Simulation summary

* C6H2K2N2O4 (space group #62): r2SCAN+rVV10 N quadrupolar coupling constant CQ (absolute value) 4.73 MHz, highest NQR transition frequency for N 3.95 MHz
* K2MoI4O14 (space group C2/c): DFT (r2SCAN) Mo quadrupolar coupling constant CQ (absolute value) 3.33 MHz, highest NQR transition frequency for Mo 0.939 MHz
* VNiF6 (space group #2): r2SCAN+U V quadrupolar coupling constant CQ (absolute value) 13.9 MHz, highest NQR transition frequency for V 2.97 MHz
* NaRbCsSb (space group #164): r2SCAN+rVV10 Rb quadrupolar coupling constant CQ (absolute value) 4.45 MHz, highest NQR transition frequency for Rb 2.23 MHz, electric field gradient Vzz at Na 1.73 ×10²¹ V/m², asymmetry parameter of the electric field gradient at Na 0.00, Na quadrupolar coupling constant CQ (absolute value) 4.36 MHz, highest NQR transition frequency for Na 2.18 MHz
* ZnEuGeS4 (space group #70): DFT (r2SCAN) Ge quadrupolar coupling constant CQ (absolute value) 36.8 MHz, highest NQR transition frequency for Ge 6.02 MHz
* VCuO3 (space group #8): DFT (r2SCAN) V quadrupolar coupling constant CQ (absolute value) 4.80 MHz, highest NQR transition frequency for V 0.931 MHz
* Ga6Mg2Sr (space group #71): DFT (r2SCAN) Mg quadrupolar coupling constant CQ (absolute value) 4.09 MHz, highest NQR transition frequency for Mg 1.22 MHz
* CoCa3N3 (space group #176): DFT (r2SCAN) Co quadrupolar coupling constant CQ (absolute value) 110 MHz, highest NQR transition frequency for Co 23.6 MHz, electric field gradient Vzz at N -1.61 ×10²¹ V/m², asymmetry parameter of the electric field gradient at N 0.71, N quadrupolar coupling constant CQ (absolute value) 0.798 MHz, highest NQR transition frequency for N 0.740 MHz
* In2GeTe (space group I-42d): r2SCAN+rVV10 Ge quadrupolar coupling constant CQ (absolute value) 1.88 MHz, highest NQR transition frequency for Ge 0.314 MHz, electric field gradient Vzz at Te -2.03 ×10²¹ V/m², asymmetry parameter of the electric field gradient at Te 0.00
* Sn2PdRuMg2Li2 (space group #115): DFT (r2SCAN) Ru quadrupolar coupling constant CQ (absolute value) 7.32 MHz, highest NQR transition frequency for Ru 2.20 MHz, electric field gradient Vzz at Pd 0.82 ×10²¹ V/m², asymmetry parameter of the electric field gradient at Pd 0.00, Pd quadrupolar coupling constant CQ (absolute value) 13.1 MHz, highest NQR transition frequency for Pd 3.92 MHz
* aluminum tantalate (space group #109): DFT (r2SCAN) Ta quadrupolar coupling constant CQ (absolute value) 1382 MHz, highest NQR transition frequency for Ta 282 MHz
* CsK2CuF6 (space group P21/c): DFT (r2SCAN) K quadrupolar coupling constant CQ (absolute value) 3.12 MHz, highest NQR transition frequency for K 1.65 MHz, electric field gradient Vzz at Cu 0.60 ×10²¹ V/m², asymmetry parameter of the electric field gradient at Cu 0.89, Cu quadrupolar coupling constant CQ (absolute value) 3.17 MHz, highest NQR transition frequency for Cu 1.78 MHz
* Ba2OS (space group Cmc21): r2SCAN+rVV10 S quadrupolar coupling constant CQ (absolute value) 2.79 MHz, highest NQR transition frequency for S 1.48 MHz
* Pd7ZnBi2As2 (space group C2/m): DFT (r2SCAN) As quadrupolar coupling constant CQ (absolute value) 48.9 MHz, highest NQR transition frequency for As 24.5 MHz
* Sn2Pd2ScLa (space group #164): DFT (r2SCAN) Sc quadrupolar coupling constant CQ (absolute value) 9.70 MHz, highest NQR transition frequency for Sc 2.08 MHz, electric field gradient Vzz at Pd 5.73 ×10²¹ V/m², asymmetry parameter of the electric field gradient at Pd 0.00, Pd quadrupolar coupling constant CQ (absolute value) 91.5 MHz, highest NQR transition frequency for Pd 27.5 MHz
* Nb2CaF11 (space group #72): DFT (r2SCAN) Nb quadrupolar coupling constant CQ (absolute value) 52.5 MHz, highest NQR transition frequency for Nb 8.09 MHz